| formula | symmetry | case | method | remark | result |
|---|---|---|---|---|---|
| monoclinic Co2Pd3Ni3 | Cm, #8 | neutral Ni-on-Pd antisite defect (next to 4 Co, 5 Ni and 3 Pd), 24-atom host supercell | r2SCAN | - | DOS within ~0.4 eV of E_F 1.022 states/eV per atom; spin polarization near the Fermi level -71.59 %; total spin moment m_s of the cell 22.07 Bohr magnetons; maximum spin magnetic moment on a single atom 2.137 Bohr magnetons |
| triclinic Pt4SeS5Te2 | P1, #1 | - | BEEF-vdW | - | DOS within ~0.4 eV of E_F 0.234 states/eV per atom |
| Co6BSnPb | F-43m | - | rSCAN | - | DOS within ~0.4 eV of E_F 0.796 states/eV per atom; spin polarization near the Fermi level -59.15 %; maximum spin magnetic moment on a single atom 1.604 Bohr magnetons |
| Y2Pt3CuGe4 | C222 | Ir substituting for Pt (4-fold site), 1 in 9 | BEEF-vdW | doubtful: it relaxed to a cell whose proportions differ from the given one's by over 8% | DOS within ~0.4 eV of E_F 0.491 states/eV per atom |
| tetragonal IrIn6 | P4/mmm, #123 | Ni atom occupying an Ir lattice site, 1-in-4 replacement | HSE06 | - | DOS within ~0.4 eV of E_F 0.401 states/eV per atom |
| orthorhombic Hf3AlN | Cmcm, #63 | Mo atom occupying a Hf lattice site (14-fold site), 1-in-18 replacement | MS0 | - | DOS within ~0.4 eV of E_F 0.493 states/eV per atom |
| monoclinic Ni6Au2Sn9Pb3 | Pm, #6 | - | r2SCAN | - | DOS within ~0.4 eV of E_F 0.391 states/eV per atom; ΔE_mix vs. R-3m Ni3AuSn6 and R-3m Ni3AuPb6 15.18 meV/atom |
| orthorhombic TiW2MoAl12 | Pmm2, #25 | - | PBEsol | - | DOS within ~0.4 eV of E_F 0.420 states/eV per atom |
| tetragonal Zr5Ru | P4/mmm, #123 | Hf atom occupying a Zr lattice site (site 3 of 3), 1-in-20 replacement | HSE06 | - | DOS within ~0.4 eV of E_F 0.846 states/eV per atom |
| rhombohedral Y5C | R-3m, #166 | P atom occupying a C lattice site, 1-in-4 replacement | HSE06 | - | DOS within ~0.4 eV of E_F 1.001 states/eV per atom |
| rhombohedral Sc2Zr3Zn2 | R3m, #160 | - | HSE06 | doubtful: the average over energy may be far from the value at the Fermi level itself, and can even change the other way | DOS within ~0.4 eV of E_F 0.460 states/eV per atom |
| trigonal Sc3C2 | P-3m1, #164 | - | HSE06 | - | DOS within ~0.4 eV of E_F 0.239 states/eV per atom |
| tetragonal Mn3Ni | I4/mmm, #139 | - | r2SCAN | doubtful | DOS within ~0.4 eV of E_F 0.629 states/eV per atom; spin polarization near the Fermi level -27.81 %; maximum spin magnetic moment on a single atom 3.681 Bohr magnetons |
| tetragonal CoPdSi | P4/nmm, #129 | Ge atom occupying a Si lattice site, 1-in-8 replacement | r2SCAN+rVV10 | - | DOS within ~0.4 eV of E_F 0.810 states/eV per atom |
| trigonal Sr3Pd4Bi2Sb2 | P-3m1, #164 | In atom occupying a Bi lattice site, 1-in-8 replacement | AM05 | - | DOS within ~0.4 eV of E_F 0.362 states/eV per atom |
| tetragonal Sr2CaInN | P4/mmm, #123 | - | HSE06 | - | DOS within ~0.4 eV of E_F 0.630 states/eV per atom |
| monoclinic Sr3In11 | C2/m, #12 | Ge atom occupying an In lattice site (10-fold site), 1-in-22 replacement | PBEsol | - | DOS within ~0.4 eV of E_F 0.390 states/eV per atom |
| HfZrMnFe | F-43m | - | rMS-RPBEl | - | DOS within ~0.4 eV of E_F 0.863 states/eV per atom; maximum spin magnetic moment on a single atom 0.000 Bohr magnetons |
| orthorhombic CaNi5Al7 | Imm2, #44 | neutral Al-on-Ni antisite defect (next to 6 Al and 4 Ni), 26-atom host supercell | optB86b-vdW | - | DOS within ~0.4 eV of E_F 0.405 states/eV per atom |
| Ti5Si3 | P63/mcm | In substituting for Ti (15-fold site), 1 in 20 | r2SCAN | - | DOS within ~0.4 eV of E_F 0.656 states/eV per atom |
| CrRh3 | P-6m2 | - | PBEsol | - | DOS within ~0.4 eV of E_F 1.101 states/eV per atom |
| trigonal SrLaPt2P2 | P-3m1, #164 | neutral La-site vacancy, 24-atom host supercell | HSE06 | - | DOS within ~0.4 eV of E_F 0.438 states/eV per atom |
| trigonal Ba2Mg6Ge3 | P31m, #157 | Si atom occupying a Ge lattice site, 1-in-9 replacement | r2SCAN+SOC | - | DOS within ~0.4 eV of E_F 0.357 states/eV per atom |
| Zr6B2CS3 | P-1 | - | PBEsol | - | DOS within ~0.4 eV of E_F 0.334 states/eV per atom |
| trigonal SnPt3SSe7 | P3m1, #156 | neutral Pt-site vacancy (site 1 of 3), 36-atom host supercell | MS1 | - | DOS within ~0.4 eV of E_F 0.173 states/eV per atom |
| orthorhombic Sr3MgPd3 | Cmcm, #63 | - | HSE06 | - | DOS within ~0.4 eV of E_F 0.364 states/eV per atom |
| NiAs-type aluminium phosphide | - | Re atom occupying an Al lattice site, 1-in-24 replacement | HSE06 | - | DOS within ~0.4 eV of E_F 0.174 states/eV per atom |
| cubic Ta2CrRu | Fm-3m, #225 | neutral Ru-on-Ta antisite defect, 32-atom host supercell | LAK | - | DOS within ~0.4 eV of E_F 0.432 states/eV per atom |
| Chevrel-type Mo6CdS8 | - | O atom occupying a S lattice site (next to 1 Cd and 3 Mo), 1-in-16 replacement | PBEsol | - | DOS within ~0.4 eV of E_F 0.506 states/eV per atom |
| tetragonal CoPtCu2 | P4mm, #99 | - | LDA | - | DOS within ~0.4 eV of E_F 0.859 states/eV per atom; spin polarization near the Fermi level -47.91 %; maximum spin magnetic moment on a single atom 1.599 Bohr magnetons |
| monoclinic CaY2ZrP4 | P2/m, #10 | neutral Y-site vacancy (site 2 of 2), 32-atom host supercell | HSE06 | - | DOS within ~0.4 eV of E_F 0.301 states/eV per atom |
| trigonal Ba3AlSn2O9 | P-3m1, #164 | neutral Sn-site vacancy, 30-atom host supercell | r2SCAN | - | DOS within ~0.4 eV of E_F 0.821 states/eV per atom |